DFT (PBE) gives dhcp Pd [P63/mmc] (remark: without LO-TO splitting) a top zone-centre optical mode of 211 1/cm.